According to ωB97M-V//ωB97X-D3(BJ), gaseous SiF2(Me-amd) (name: (N,N'-dimethylacetamidinato)difluorosilicon) (remark: not checked against measurements) has an AEA (anion rearranges) of 1.79 eV.
At the ωB97M-V//ωB97X-D3(BJ) level, gaseous ScCl2(CO) (name: carbonyldichloroscandium) (remark: not checked against measurements; a ground state's spin is unsure) shows an electron affinity (adiabatic) of 1.34 eV.
According to ωB97M-V//ωB97X-D3(BJ), gaseous BCl(Me-amd) (name: chloro(N,N'-dimethylacetamidinato)boron) (remark: not checked against measurements) has an electron affinity (adiabatic) of 0.51 eV.
According to PBE0-D3(BJ)//ωB97X-D3(BJ), gaseous [AlMe2Cl]2 (name: chlorodimethylaluminium dimer) (remark: not checked against measurements) has an AEA (anion rearranges) of 0.65 eV and a VDE (rearranged anion) of 3.27 eV.
At the r2SCAN-D4//ωB97X-D3(BJ) level, gaseous CH2=CMeCOOMe (name: methyl methacrylate) (remark: this method's mean absolute error is over its lab check's limit; the ion is at best metastable) shows an electron affinity (adiabatic) of 0.06 eV.
At the PBE0-D3(BJ)//ωB97X-D3(BJ) level, gaseous SiClBr3 (name: tribromochlorosilane) (remark: not checked against measurements) shows an electron affinity (adiabatic) of 1.24 eV and a vertical photodetachment energy of the anion of 2.93 eV.
According to PBE0-D3(BJ)//ωB97X-D3(BJ), gaseous pyridazine (remark: this method's mean absolute error is over its lab check's limit; more diffuse functions might bind the anion more; the ion is at best metastable; a dipole-bound anion wouldn't show in this basis) has an electron affinity (adiabatic) of 0.01 eV.
At the ωB97M-V//ωB97X-D3(BJ) level, gaseous CF3CFCFCF2 (remark: not checked against measurements) shows an electron affinity (adiabatic) of 2.08 eV.
At the ωB97M-V//ωB97X-D3(BJ) level, gaseous HfPh(OMe)2 (name: dimethoxo(phenyl)hafnium) (remark: not checked against measurements) shows an electron affinity (adiabatic) of 0.44 eV.
At the B2GP-PLYP-D3(BJ)//ωB97X-D3(BJ) level, gaseous SiH2(NMe3) (name: dihydrido(trimethylamine)silicon) (remark: not checked against measurements; the ion is at best metastable; a dipole-bound anion wouldn't show in this basis) shows an AEA (anion consists of loosely bound fragments) of -0.23 eV.
According to B2GP-PLYP-D3(BJ)//ωB97X-D3(BJ), gaseous AuI2 (name: gold diiodide) (remark: not checked against measurements; includes a large, rough spin-orbit shift) has an electron affinity (adiabatic) of 4.00 eV.
At the ωB97M-V//ωB97X-D3(BJ) level, gaseous Ru(Me-amd)2 (name: bis(N,N'-dimethylacetamidinato)ruthenium) (remark: not checked against measurements; the double hybrid and the other functionals disagree; more diffuse functions might bind the anion more) shows an electron affinity (adiabatic) of 0.19 eV.